Formula	Symmetry	Method	Wavelength of the reflectance dip [nm]	Reflectivity at the dip [%]
Y2Rh3Zn	#166	r²SCAN	650	55
Ti4Ni2N	Fd-3m	r²SCAN	560	46
Ti4TaCo	#65	r²SCAN	400	51
Mg3AgAu2	#164	r²SCAN	740	78
Y3Ag3SnSe8	#166	r2SCAN+rVV10	390	28
Sr2Ag3Sn4Ge	#115	r²SCAN	600	51
SrPdGe	#198	r²SCAN	440	50
ScAgGa2	#63	r²SCAN	410	50